Computed values

Calculations on Tl substituting for Cd in a sheet of CdI2 (1 in 12) with rSCAN yield an IP of 6.15 eV.
With AM05, we obtain for a neutral Te vacancy in a sheet of TiSTe (under +3% of biaxial strain in its plane, 36-atom cell, from the pure elements) (remark: doubtful: it includes the strain energy of another functional's geometry) a formation energy E_f of 1.64 eV.
Calculations on the (111) surface of L12 TiPt3 in Pm-3m (4.5 Å film) with MEAM (force field) yield a surface energy per unit area of 2.21 J/m2.
With PET-OMat-S (machine-learned potential), we obtain for a neutral P vacancy defect (Vac_P) (next to 6 In) in In₂AlP₃ in #164 (24-atom supercell, elemental reference states) a formation energy E_f of 0.02 eV.
Calculations on NiCu₄(001) in #12 (5.4 Å thick film) with MACE-MPA-0 (machine-learned potential) yield a surface energy per unit area of 1.48 J/m2.
Calculations on B₃AlN₄ in #156 with GGA-PBEsol yield a lattice constant a of 2.689 Å, a unit cell dimension c of 8.932 Å, a ρ of 3.426 g/cm³, a ⟨d_NN⟩ of 1.584 Å and a min. internuclear distance of 1.523 Å.
With GGA-PBEsol, we obtain for antifluorite Li₂Te(111) (3.7 Å thick film) a CBM depth below vacuum of 1.60 eV.
With MACE-MPA-0 (machine-learned potential), we obtain for a neutral In vacancy defect (Vac_In) (site 1 of 3) in In₃GaAs₂Sb₂ in #6 (32-atom supercell, elemental reference states) a formation energy E_f of 1.21 eV.
With GGA-PBE, we obtain for Al₂AsSb in #8 an incompressibility of 57 GPa.
With r2SCAN+D3(BJ), we obtain for a neutral S vacancy (site 4 of 4) in InGa3S4 in P3m1 (32-atom cell) an average outward displacement of the defect's nearest neighbors of -0.138 Å and a maximum atomic displacement in the host lattice of 0.139 Å.
Calculations on L12 Pt₃Zn in #221 with GGA-PBE yield an average DOS within approximately ±0.2 eV of the Fermi level of 0.818 states/eV per atom and an avg. Fermi velocity v_F of 4.618 10⁵ m/s.
With GGA-PBEsol, we obtain for Al₈Sb₇As in #42 a formation enthalpy of -0.14 eV per atom.
With revPBE, we obtain for the (100) surface of Co2ZrSi2 in I4/mmm (5.6 Å film) an E_vac − E_F of 4.37 eV.
Calculations on a Te dopant on a S site (Te_S) in a sheet of Hf₃Se₅S (1-in-4 replacement) with LDA yield a CBM depth below vacuum of 5.27 eV.
With PBE0@PBE, we obtain for SiGe(010) in #40 (11.1 Å layer with hydrogen surface passivation) a computed band gap E_g of 2.38 eV. Experimentally, Si0.5Ge0.5 (alloy, amorphous) has an optical gap of 1.43 eV (film, hydrogenated a-Si,Ge:H, about 50 at.% Ge, magnetron sputtered, Tauc plot).
With GGA-PBE, we obtain for a neutral Al vacancy (site 2 of 4) in GaAlAsSb in Pm (32-atom cell, from the pure elements) (remark: doubtful: it includes the strain energy of another functional's geometry) a formation energy E_f of 1.63 eV.
With GGA-PBE, we obtain for rutile VO₂(001) (4.3 Å thick film) an E_vac − E_F of 4.93 eV. Experiment gives VO2 (P21/c) a work function of 4.81 eV.
With vdW-DF-cx, we obtain for TiRh(112̄0) in #166 (5.9 Å thick film) an average DOS within approximately ±0.2 eV of the Fermi level of 1.028 states/eV per atom.
With GGA-PBE, we obtain for the (001) surface of MoCr2Si6 in C222 (12.9 Å film) (remark: doubtful) a ⟨d_NN⟩ of 2.448 Å, an extent of the slab's atomic coordinates along the surface normal of 10.93 Å and a min. internuclear distance of 2.369 Å.
Calculations on a (110) thin film of PdZnAl (≈8-Å-thick layer) with GGA-PBEsol yield a lattice constant a of 4.147 Å, a lattice constant b of 5.864 Å, a ⟨d_NN⟩ of 2.489 Å and a thickness t measured between outermost atomic centres of 7.209 Å.
With LDA, we obtain for CaZrAl₂Pb₂ in #107 (remark: doubtful) an average DOS within approximately ±0.2 eV of the Fermi level of 0.432 states/eV per atom.
With LDA, we obtain for InGa₃Te₄ in #121 (remark: doubtful: it includes the strain energy of another functional's geometry) an E_mix (ref. InTe and GaTe, both I4/mcm) of 28.27 meV per atom.
With MACE-MPA-0 (machine-learned potential), we obtain for L12 Pd₃Fe a V/N of 14.8 Å3/atom.
Calculations on C49 TiSi₂ in #63 with revPBE yield an average DOS within approximately ±0.2 eV of the Fermi level of 0.264 states/eV per atom.